First-principles data

At the mBEEF level, a neutral Ta-on-V antisite in ZrTaV2Ge2 (P4mm) (24-atom cell) shows an electronic density of states near the Fermi level (within about 0.4 eV) of 0.444 states/eV per atom.

According to r²SCAN+SOC, a neutral missing scandium atom (next to 4 In and 8 Sc) in Sc6ZnIn (P4/mmm, no. 123) (32-atom simulation cell) has an electronic density of states near the Fermi level (within about 0.4 eV) of 1.268 states/eV per atom.

At the HSE06 level, a sulfur-for-selenium substitution (site 4 of 4) in W3ReSe8 (Imm2, no. 44) (1 out of 16) shows an electronic density of states near the Fermi level (within about 0.4 eV) of 0.118 states/eV per atom.

At the PBEsol level, VWIr2 (Imma, no. 74) shows an electronic density of states near the Fermi level (within about 0.4 eV) of 0.707 states/eV per atom.

At the r²SCAN+SOC level, a neutral silicon-on-antimony antisite (site 1 of 2) in La8SiSb5 (I-4, no. 82) (28-atom simulation cell) (remark: doubtful: the average over energy may be far from the value at the Fermi level itself, and can even change the other way) shows an electronic density of states near the Fermi level (within about 0.4 eV) of 0.858 states/eV per atom.

According to WC, Rh8Pt3 (C2/m) has an electronic density of states near the Fermi level (within about 0.4 eV) of 1.544 states/eV per atom.

At the HSE12s level, a neutral missing germanium atom in Ti6PtGe2 (P-62m, no. 189) (27-atom simulation cell) shows an electronic density of states near the Fermi level (within about 0.4 eV) of 0.799 states/eV per atom.

At the HSE06 level, an aluminum-for-antimony substitution in YGa2Sb (P4/mmm, no. 123) (1 out of 8) shows an electronic density of states near the Fermi level (within about 0.4 eV) of 0.337 states/eV per atom.

According to HSEsol, Ta4Cu3 (P6/mmm, no. 191) has an electronic density of states near the Fermi level (within about 0.4 eV) of 0.585 states/eV per atom.

At the rVV10 level, a calcium-for-tantalum substitution (13-fold site) in Ta2Se (P4/nmm, no. 129) (1 out of 16) shows an electronic density of states near the Fermi level (within about 0.4 eV) of 0.470 states/eV per atom.

At the r2SCAN level, Y3Rh2AuIn3 (P31m, no. 157) shows an electronic density of states near the Fermi level (within about 0.4 eV) of 0.604 states/eV per atom.

According to r²SCAN+D3(BJ), Sc2SeS (R3m, no. 160) (remark: doubtful: the average over energy may be far from the value at the Fermi level itself, and can even change the other way) has an electronic density of states near the Fermi level (within about 0.4 eV) of 0.310 states/eV per atom.

At the r2SCAN level, Ba2Au3Ge (Pmm2, no. 25) shows an electronic density of states near the Fermi level (within about 0.4 eV) of 0.501 states/eV per atom.

At the PBEsol level, Hf2TaNb3C6 (P-3m1) shows an electronic density of states near the Fermi level (within about 0.4 eV) of 0.304 states/eV per atom.

According to HSE12s, SrAg3Ga2 (C2/m) has an electronic density of states near the Fermi level (within about 0.4 eV) of 0.392 states/eV per atom.

According to r²SCAN+SOC, Rh2NiZn4 (I4/mmm, no. 139) has an electronic density of states near the Fermi level (within about 0.4 eV) of 0.238 states/eV per atom.

According to r²SCAN+D3(BJ)-ATM, AgSn5Sb4 (Fmmm, no. 69) has an electronic density of states near the Fermi level (within about 0.4 eV) of 0.453 states/eV per atom.

According to r2SCAN, Mg3Zn3Ga2 (Cmcm) has an electronic density of states near the Fermi level (within about 0.4 eV) of 0.277 states/eV per atom.

According to r2SCAN, La4SnSe3 (I4/mmm, no. 139) has an electronic density of states near the Fermi level (within about 0.4 eV) of 0.479 states/eV per atom.

At the HSE06 level, a lead-for-gallium substitution in Zr2InGa2 (P4/mbm, no. 127) (1 out of 12) shows an electronic density of states near the Fermi level (within about 0.4 eV) of 0.400 states/eV per atom.

At the r²SCAN+rVV10 level, Cd substituting for Au in AuZnGe (F-43m) (1 in 8) shows an electronic density of states near the Fermi level (within about 0.4 eV) of 0.269 states/eV per atom.

At the PBEsol level, Sn substituting for Ge (9-fold site) in ScNi6Ge4 (P-6m2) (1 in 12) shows an electronic density of states near the Fermi level (within about 0.4 eV) of 0.517 states/eV per atom.

According to r²SCAN+SOC, Ta8CuN9 (R3m, no. 160) (middle dopant–dopant configuration) has an electronic density of states near the Fermi level (within about 0.4 eV) of 0.257 states/eV per atom and an energy of the pair relative to the two isolated defects of 0.375 eV.

At the r²SCAN+D3(BJ) level, the neutral antimony self-interstitial in AuSnSb (P3m1, no. 156) (27-atom simulation cell) shows an electronic density of states near the Fermi level (within about 0.4 eV) of 0.440 states/eV per atom.